At the DFT-r2SCAN level, Hf3TiBi2P2 (No. 156) shows an elastic shear modulus of 68.4 GPa, a modulus of elasticity in tension of 172 GPa, a Poisson's ratio ν of 0.25, a mass density of 10.7 g cm⁻³, a hydrostatic bulk modulus of 116 GPa and an A_U of 0.59.

According to DFT-r2SCAN, Au2InSb (No. 187) has a ħω_p of 6.35 eV, a root mean square (RMS) electron velocity on the Fermi surface of 10.5 ×10⁵ m/s, a λ × ρ_0 of 13.3 ×10⁻¹⁶ Ω m², a ħω_p,min of 5.73 eV, a maximum Drude plasma frequency of 6.64 eV and a resistivity scaling figure of merit ρλ for the best axis of 12.3 ×10⁻¹⁶ Ω m².

At the DFT-r2SCAN level, YAgAs2 (No. 139) shows a real relative permittivity (n² − k²) at 633 nm of 5.2 and an imaginary dielectric function ε_2(633 nm) of 13.

According to DFT-r2SCAN, Mg3HfPd4 (No. 123) has a calculated band gap in the presence of spin-orbit coupling of 0.00 eV.

At the r2SCAN+rVV10 level, CsRbPtS2 (No. 44) shows a distance to the convex hull of 10 meV per atom, a cohesion energy of 3.88 eV atom⁻¹, a mass density of 5.83 g cm⁻³ and a heat of formation with spin-orbit effects included of -1.095 eV atom⁻¹.

According to DFT-r2SCAN, Ba2Mg17 (No. 166) has an average Bader charge of Ba of 1.06 e and an average Bader charge of Mg of -0.12 e.

According to DFT-r2SCAN, YSc5Mg4 (No. 123) has a V_zz(Y) of -2.15 ×10²¹ V/m² and an EFG asymmetry (Y) of 0.55.

According to r2SCAN+rVV10, Rb4Ce3UTe8 (R-3m) has a site-resolved magnetic moment (Ce) of 1.05 μB and a site-resolved magnetic moment (U) of 2.81 μB.